Calculated properties

We ran RPBE//rev-vdW-DF2 on *CH₂C → *CHC + *H on NiSi₂(111) (Si-terminated) and found that its activation barrier from the adsorbed reactant is 1.41 eV.

We ran r2SCAN+rVV10//rev-vdW-DF2 on the HfSi(210) surface reaction HCN* → CH* + N* (Si-terminated slab, cell edges b < c < a) (remark: the same calculation in rev-vdW-DF2 missed its lab check) and found that its activation barrier from the adsorbed reactant is 0.84 eV and its energy of the transition state relative to the gas-phase reactant is -1.10 eV.

We ran optB88-vdW//rev-vdW-DF2 on cyclo[CCCHCHCH](ads) → CCHCHCHC(ads) on the Si-terminated (110) surface of Mo₃Si (remark: the same calculation in rev-vdW-DF2 missed its lab check) and found that its activation barrier from the adsorbed reactant is 1.06 eV.

When the reaction AlH3Cl* → AlH3* + Cl* on Mo(110) is calculated with rev-vdW-DF2 (remark: this method missed its lab check; a bond is so stretched that an adsorbate may be little more than its pieces), the activation barrier from the adsorbed reactant is 0.26 eV.